Crystal, Space group, Case, Functional, Remark, "Relaxed ΔW_sep per In atom (bulk-to-surface E_seg, negative if embrittling) [eV]", Relative change in relaxed work of separation with respect to the pure crystal [%], Relaxed work of separation W_sep (both surfaces combined) [J/m2]
gallium mononitride (GaN), "P63mc, no. 186", "brittle cleavage along a (10-10) sheet of In solutes occupying Ga lattice sites, wurtzite structure, 1.51 In per nm² or 1 per 4 primitive cells of the plane, neutral cell, cut between atomic planes 1.84 Å apart, with Ga and N outermost on both sides", PBEsol on rescaled r²SCAN geometries, not checked against measurements, -0.20, -1.4, 3.50